1. aqueous cleavage of the Si-Si bond of Si(OH)F-Si on an edge of a ten-atom cage cut from silicon and capped with H, as on a (100) face (a cluster model of silicon) by acid hydrolysis with H3O⁺, 3 further explicit waters, etchant at 1 mol/L, a second alternative to the lowest path found, direct path with no adduct: r2SCAN-D4/SMD//B3LYP-D4 (remark: this method missed its lab check; probably too high, as the hydronium must stay beside the bond) Δ‡G at 25 °C (greatest increase from the reactants or any preceding local minimum) 124.7 kJ mol⁻¹
2. silicon oxidation by aqueous H₂O₂ in the cluster approximation (Si-Si bond of Si(SiH₃)₂(OH)-SiH₃), 4 further explicit waters, etchant at 1 mol/L, multistep oxidation: LC-ωPBE-D3(BJ)/SMD//B3LYP-D4 (remark: this method missed its lab check) Δ‡G at 25 °C (greatest increase from the reactants or any preceding local minimum) 106.0 kJ mol⁻¹, common logarithm of the transition-state theory (TST) rate per bond per second in 1 molar etchant at 25 °C -5.8